{"compound": "ScAlN2", "space_group": "P4/mmm", "system": "under biaxial strain of -1.6% in the (110) plane", "method": "r²SCAN", "electron band mass [m0]": 0.28}
{"compound": "Ti5SiN8", "space_group": "F-43m", "system": "under biaxial strain of +1% in the (001) plane", "method": "GGA-PBEsol", "electron band mass [m0]": 0.24}
{"compound": "Ga2AlPAs2", "space_group": "Pm", "system": "(001) in-plane biaxial strain of +2%, no out-of-plane cell relaxation", "method": "GGA-PBEsol", "electron band mass [m0]": 0.06}
{"compound": "cubic barium titanium oxide", "system": "under biaxial strain of -3% in the (110) plane", "method": "GGA-PBEsol", "electron band mass [m0]": 0.52, "experimental value": "unstrained BaTiO3 (P4mm): electron mass = 6.5 m_e"}
{"compound": "Pb3ZrTi2O9", "space_group": "Pm", "method": "rSCAN", "remark": "doubtful", "electron band mass [m0]": 1.09}
{"compound": "AsTaO4", "space_group": "Cmmm", "method": "RPBE", "electron band mass [m0]": 0.35}
{"compound": "Sr2Ca2As2O", "space_group": "Cmm2", "system": "(100) in-plane biaxial strain of +2%, no out-of-plane cell relaxation", "method": "rev-vdW-DF2", "electron band mass [m0]": 0.29}
{"compound": "In3TeSeS", "space_group": "Cm", "system": "3 GPa", "method": "PBE+D3(BJ)", "remark": "doubtful: the gap is so narrow that the bands may be inverted", "electron band mass [m0]": 0.09}
{"compound": "KLaO2", "space_group": "R-3m", "method": "GGA-PBEsol", "electron band mass [m0]": 0.83}
{"compound": "geikielite (MgTiO3)", "space_group": "R-3", "method": "RPBE", "remark": "doubtful", "electron band mass [m0]": 3.65}
{"compound": "LiLu4AlSe8", "space_group": "F-43m", "system": "(110) in-plane biaxial strain of +2.4%, no out-of-plane cell relaxation", "method": "GGA-PBEsol", "electron band mass [m0]": 0.24}
{"compound": "α-PbO2-type GeO2", "space_group": "Pbcn", "method": "GGA-PBE", "electron band mass [m0]": 0.19}
{"compound": "Ba2ZrTiO6", "space_group": "Amm2", "system": "under biaxial strain of +3% in the (001) plane", "method": "GGA-PBEsol", "electron band mass [m0]": 1.53}
{"compound": "GeSnO2", "space_group": "P4mm", "method": "rev-vdW-DF2", "electron band mass [m0]": 0.28}
{"compound": "TlGeI3", "space_group": "Cmcm", "method": "r²SCAN", "remark": "doubtful", "electron band mass [m0]": 0.32}
{"compound": "Mo2S3Te", "space_group": "Imm2", "method": "PBE+D3(BJ)", "electron band mass [m0]": 0.64}
{"compound": "BaCaHf2O6", "space_group": "P4/mmm", "method": "GGA-PBEsol", "electron band mass [m0]": 0.47}
{"compound": "Al12As9SbP2", "space_group": "Pm", "system": "under biaxial strain of +2.4% in the (010) plane", "method": "GGA-PBEsol", "remark": "doubtful", "electron band mass [m0]": 0.33}
{"compound": "Li2TaNbO6", "space_group": "C2/m", "system": "-2.4% [100] uniaxial strain", "method": "GGA-PBEsol", "remark": "doubtful", "electron band mass [m0]": 1.57}
{"compound": "Ga6AlSb7", "space_group": "Imm2", "system": "at 1.5 GPa", "method": "r²SCAN", "remark": "doubtful", "electron band mass [m0]": 0.04}
{"compound": "CaPbTe2", "space_group": "P4/mmm", "system": "under biaxial strain of +1.6% in the (001) plane", "method": "optB88-vdW", "electron band mass [m0]": 0.15}
{"compound": "Cd2PbSe3", "space_group": "I-4m2", "method": "GGA-PBEsol", "electron band mass [m0]": 0.25}
{"compound": "Ga4Al3As7", "space_group": "R3m", "method": "LDA", "electron band mass [m0]": 0.05}
{"compound": "SrHgPI", "space_group": "Pmm2", "method": "PW91", "remark": "doubtful", "electron band mass [m0]": 0.51}
{"compound": "Pb6SSe3Te2", "space_group": "Pm", "system": "-1.5% [001] uniaxial strain", "method": "GGA-PBEsol", "remark": "doubtful: the gap is so narrow that the bands may be inverted", "electron band mass [m0]": 0.11}
{"compound": "Na3PAs2Br2", "space_group": "Fmm2", "method": "GGA-PBEsol", "electron band mass [m0]": 1.23}
{"compound": "Na3LiNb4O12", "space_group": "C2", "system": "under biaxial strain of +0.75% in the (001) plane", "method": "r²SCAN", "electron band mass [m0]": 3.25}
{"compound": "HfTi3O8", "space_group": "C2/m", "system": "ε = +1.6% along [001], all other strain components zero", "method": "GFN1-xTB (tight binding)", "remark": "doubtful", "electron band mass [m0]": 1.35}
{"compound": "GeSiS2Se2", "space_group": "C2", "system": "ε = +1% along [001], all other strain components zero", "method": "mBJ", "electron band mass [m0]": 0.58}
{"compound": "Pb2SSe", "space_group": "Imma", "method": "LDA", "electron band mass [m0]": 0.16}
{"compound": "SnSi5Ge6", "space_group": "P-4m2", "method": "GGA-PBE", "electron band mass [m0]": 0.30}
{"compound": "cubic CsPbBr3", "space_group": "Pm-3m", "system": "+2.4% uniaxial strain along [110], other dimensions held", "method": "GGA-PBE", "electron band mass [m0]": 0.24}